Compound	Space group	Case	Theory	Remark	Result	expt.
monoclinic ZnAuCs2O	P2_1/m, No. 11	197Au Mössbauer spectrum	r2SCAN+rVV10	-	Mössbauer quadrupole splitting of gold -3.99 mm/s; electric field gradient Vzz at Au -34.3 ×10²¹ V/m²; EFG asymmetry parameter η at the Au site 0.78	-
hexagonal Ni5Cr	P-62m, No. 189	-	r²SCAN	-	Curie–Weiss temperature 149 K	-
NbIr3Al2	P4/mmm	-	r²SCAN	-	electric field gradient Vzz at Nb -0.33 ×10²¹ V/m²; absolute value of eQV_zz/h at the niobium nucleus 2.56 MHz; highest zero-field quadrupole resonance frequency of the Nb nuclei 0.427 MHz	-
monoclinic Sn5Se7	C2/m, No. 12	-	HSE06 + spin-orbit coupling	-	intrinsic thermopower along the most conductive direction at 300 K -1 μV K⁻¹	-
triclinic Ag5Tl2F12	P-1, No. 2	-	r2SCAN shifted to the HSE06 gap	-	589 nm absorption coefficient due to k-conserving transitions 10 per μm	-
monoclinic IrSrF5	C2/c, No. 15	-	r²SCAN	-	electric field gradient Vzz at Ir -24.5 ×10²¹ V/m²; EFG asymmetry parameter η at the Ir site 0.92	-
monoclinic V5TiC4	C2/m, No. 12	-	r²SCAN	-	C25 3.8 GPa	-
tetragonal Au4Pt4Pd	I4/mmm, No. 139	-	r²SCAN	-	electric field gradient Vzz at Au 1.02 ×10²¹ V/m²; EFG asymmetry parameter η at the Au site 0.73; absolute value of eQV_zz/h at the gold nucleus 13.5 MHz; highest zero-field quadrupole resonance frequency of the Au nuclei 7.33 MHz	-
BaAgCr2O8	P-1	-	r2SCAN shifted to the HSE06 gap	-	589 nm absorption coefficient due to k-conserving transitions 5.5 per μm	-
orthorhombic NiY3N	Cmcm, No. 63	-	r²SCAN	-	density of states at the Fermi level 0.61 per eV per atom; bare electronic specific heat coefficient γ 7.20 mJ/(mol K²)	-
monoclinic WO8P2	C2/m, No. 12	Cu at an interstitial site (Cu_i), in the growth limit that most favours this defect	r2SCAN+rVV10 with HSE06 band edges	further charges may be stable	ΔHf (EF = E_VBM + Eg/2) -0.47 eV	-
monoclinic silver fluorophosphate	C2/c, No. 15	Ag self-interstitial (Ag_i)	r2SCAN with HSE06 band edges	further charges may be stable	(+1/−1) level's depth below the conduction band minimum 0.56 eV	-
trigonal Ga2Au2ScCa	P-3m1, No. 164	197Au Mössbauer spectrum	r²SCAN	-	Mössbauer quadrupole splitting of gold 3.49 mm/s; electric field gradient Vzz at Au 32.9 ×10²¹ V/m²; EFG asymmetry parameter η at the Au site 0.00	-
orthorhombic TaCa2N3	Cmc2_1, No. 36	-	r²SCAN	-	polaron-renormalised hole mass 8.5 mₑ	-
tetragonal Au2ScSb	P4/mmm, No. 123	197Au Mössbauer spectrum	r²SCAN	-	Mössbauer quadrupole splitting of gold -0.73 mm/s; electric field gradient Vzz at Au -6.53 ×10²¹ V/m²; EFG asymmetry parameter η at the Au site 0.59	-
tetragonal CuCo2Nb	P4/mmm, No. 123	-	r²SCAN	The state that began with all its spins parallel has lost its moments, and lies 14 meV per spin above this order in r2SCAN, which is far less than parallel spins do in the model. So its spins don't follow the model, and none of these values can be relied on	mean spins by Hirshfeld partitioning (Co) 0.84 μB	-
orthorhombic IrCr	Pnma, No. 62	193Ir Mössbauer spectrum	r²SCAN	-	Mössbauer quadrupole splitting of iridium 0.80 mm/s; electric field gradient Vzz at Ir 4.93 ×10²¹ V/m²; EFG asymmetry parameter η at the Ir site 0.58	-
chalcopyrite copper gallium disulfide	I-42d, No. 122	structure from r2SCAN relaxation	G₀W₀@r2SCAN	-	calculated direct band gap 2.16 eV	band gap 2.33 eV
Ni12IrZn3	P4/mmm	193Ir Mössbauer spectrum	r²SCAN	-	Mössbauer quadrupole splitting of iridium -0.44 mm/s; electric field gradient Vzz at Ir -2.88 ×10²¹ V/m²; EFG asymmetry parameter η at the Ir site 0.00	-
HfSiO4	I41/amd	Al on Si's site next to La on Hf's site	HSE	Al_Si–La_Hf can rearrange into a lower defect	association energy (neutral defects, energy cost of separating the pair) 0.22 eV	-
tetragonal GeSi2As4	I-42m, No. 121	-	r²SCAN	-	root-mean-square displacement of Ge along one axis at 298 K 0.091 Å; root-mean-square displacement of Si along one axis at 298 K 0.089 Å; root-mean-square displacement of As along one axis at 298 K 0.091 Å	-
CuBSeS	Cc	Mn on Cu's site, in the growth that favours it most	r2SCAN with HSE06 band edges	-	defect formation energy ΔHD,q (q = +1, EF = EV) 0.56 eV	-
Mo(110) bonded to α-silicon nitride-type Si3N4(10−10)	-	-	r2SCAN+rVV10	this method failed its lab check	interfacial cleavage energy 3.04 J/m^2; interfacial work of adhesion (bounded above by 2γ of the metal) 3.04 J/m^2; wetting angle θ 96 degrees	-
trigonal magnesium fluorosulfate	P-3, No. 147	temp. 300 K	r2SCAN+rVV10	-	median group velocity of heat-carrying phonons along the direction of lowest thermal conductivity 1.6 km/s; κ-weighted median phonon lifetime for transport along the least conductive direction 8.1 ps	-